C28H10F8Te4 (P2_1/c) by r2SCAN+D3(BJ) (remark: doubtful) => reciprocal of the direction-averaged inverse hole effective mass 2.421 m_0
GaAlSe2 (I4/mcm), +1.5% biaxial strain in the (001) plane, other dimensions held by vdW-DF-C09 => computed Eg^dir 0.350 eV
MgCd2Hg2Se5 (I-4m2), +1.6% biaxial strain in the (001) plane, other dimensions held by revM11 (remark: doubtful: the k-mesh, or the interpolation on it, may be too coarse) => computed Eg^dir 6.021 eV
Mn4PdFe (Amm2) by PBEsol (remark: doubtful) => total magnetic moment per atom 0.2 μ_B/atom
RuIn3 (P42/mnm), +3% biaxial strain in the (110) plane, other dimensions held by PBEsol => mean in-plane normal stress in the tension-positive convention 5.662 GPa
Be2SnPbAs4 (I-4), at 3 GPa by HSE12s => computed electronic band gap 0.5 eV
Mg3HgZnS5 (R3m), (11-20) plane strained biaxially by +1.5%, remaining dimensions unchanged by r2SCAN => computed electronic band gap 1.5 eV
Cs2LiYI6 (Fm-3m), under uniaxial strain of +1% in the [110] direction by HSE06 => D_calc 4.268 g/cc, avg. NN distance rNN 3.250 angstrom, minimum distance from Y to its nearest neighbors 3.010 angstrom, longest Y bond length in the first coordination shell 3.014 angstrom, mean lateral strain ε_lat -0.276 %
Pt7In3 (C2/m), under uniaxial strain of -1.6% in the [010] direction by PBEsol => computed electronic band gap 0.0 eV
Ga2ClBr5 (Pm) by evGW0@r2SCAN (remark: doubtful: differences from other cells or methods may come from unequal k-meshes, smearings or other settings) => computed electronic band gap 6.7 eV
ZrTiPt10P2 (I4/mmm) by PET-MAD-S 1.6 (machine-learned potential) => formation energy from the elements -0.8 eV per atom
GaIn3P2Sb2 (Amm2) by PBEsol => Voigt–Reuss–Hill shear modulus 26.50 GPa, isotropic Young's modulus in the Voigt–Reuss–Hill (VRH) scheme 68.42 GPa, Poisson's ratio (Voigt–Reuss–Hill average) 0.291, estimated Vickers hardness (empirical correlation) 4.002 GPa, vL (polycrystal) 4.126 km s⁻¹, transverse sound velocity vt of the polycrystalline aggregate 2.240 km s⁻¹